CaCu5-type YNi₅, ε_biax = +2% in the (0001) plane; MACE-MPA-0 (machine-learned potential); elastic strain energy: 9.154 meV atom⁻¹; mean in-plane stress (negative in compression): 5.125 GPa
beta-carborundum, ε_biax = +0.5% in the (111) plane; PBEsol; elastic strain energy: 0.920 meV atom⁻¹; mean in-plane stress (negative in compression): 2.898 GPa